Simulation summary

1. V_O near the interface of orthorhombic Hf$_{0.5}$Zr$_{0.5}$O$_{2}$ with its (100) face on amorphous SiO$_{2}$, 4.5 Å into orthorhombic Hf$_{0.5}$Zr$_{0.5}$O$_{2}$ from interface 2, site bonded to 1 Hf + 2 Zr: HSE (remark: one site in one model; shallow levels aren't counted) lowest-energy charge state with the Fermi level at the valence-band maximum of orthorhombic Hf$_{0.5}$Zr$_{0.5}$O$_{2}$ 2 e, preferred charge state with E$_{F}$ at the bottom of the conduction band of orthorhombic Hf$_{0.5}$Zr$_{0.5}$O$_{2}$ -2 e